- In₂GaP₃ (P4̄m2, #115): LDA (remark: doubtful: it includes the strain energy of another functional's geometry) ΔEf -0.3 eV atom⁻¹
- Fe₄Co₈In₃Ga (Pm3̄m, #221): PBEsol ΔEf 0.0 eV atom⁻¹